Simulation summary

transition-state theory on RPBE//r2SCAN+rVV10 predicts that the etch step (*O)3Si(OH) + HCl(g) → (*O)3SiCl + H2O(g) (HCl replacing OH) on amorphous SiO2 surface bearing 1.4 free OH groups per square nanometer (at the silicon atom originally bound to oxygen at 1.62, 1.64, 1.64 and 1.66 Å, with the 1.62 Å bond being cleaved, 1.45 nm² slab model) (remark: r2SCAN+rVV10 missed its lab check on barriers; one patch of a glass that a learned potential made; one site of one small amorphous model; other bonds change too; the surface is metastable, as it has a lower form) has a log10 reaction rate (s⁻¹ per free site, from gas, 1 Torr, 25 °C) of -19.4, a log10 reaction rate (s⁻¹ per free site, from gas, 1 Torr, 250 °C) of -10.3 and a log10 reaction rate (s⁻¹ per free site, from gas, 1 Torr, 600 °C) of -5.4. transition-state theory on HSE06-D3(BJ)//r2SCAN+rVV10 gives the etch step (*Si)2(*SiH)SiH + NF2(g) → (*Si)2(*SiH)Si• + NHF2(g) (NF2• taking H) on Si(100)-(2×1):H with one H per dimer atom (computational cell spanning 1.18 nm² in the surface plane) (remark: this method missed its lab check on barriers; semilocal DFT tends to lower or remove radicals' barriers) a log10 reaction rate (s⁻¹ per free site, from gas, 1 Torr, 25 °C) of -4.4, a log10 reaction rate (s⁻¹ per free site, from gas, 1 Torr, 250 °C) of -1.4, a log10 reaction rate (s⁻¹ per free site, from gas, 1 Torr, 600 °C) of 0.4 and a log10 of the rate constant in s⁻¹ for passage from the adsorbed state through the TS at 25 °C of 4.3.